Simulation summary

formula	space group	system	functional	result
Ca₂SrCl₆	P-62m	-	DFT (PBEsol)	electron band mass 0.69 m0
NaLiAl₂O₄	R-3m	(1,1) superlattice	hybrid DFT (HSE06)	calculated E_g 7.44 eV
Fe₂Ga₃	P-3m1	-	PET-OMat-S (machine-learned potential)	ΔE_f -0.12 eV per atom
rock-salt ScS	Fm-3m	-	DFT (r2SCAN)	bulk modulus B_0 107 GPa
InAlPAs	R3m	-	DSH	calculated E_g 2.12 eV
VTaC	R3m	-	PBEsol+DMFT	largest persistent d-electron local moment in the paramagnet 0.232 μB; largest instantaneous d-shell magnetic moment 1.808 μB; mass enhancement m*/m 1.168
CaGe2O5	P-1	-1% biaxial strain in the (100) plane	rigid-ion Morse (force field)	lowest ω_opt(Γ) (< 0 if imaginary) 78.58 cm-1
CrPt2Pd	P4/mmm	-	DFT (PBEsol)	DOS near E_F (about ±0.2 eV) 1.226 states/eV per atom; avg. Fermi velocity v_F 2.869 10⁵ m/s; spin polarisation near the Fermi level 58.16 %; Voigt–Reuss–Hill shear modulus 104.3 GPa; aggregate Young's modulus Y (VRH) 273.5 GPa; elastic stiffness constant C11 340.9 GPa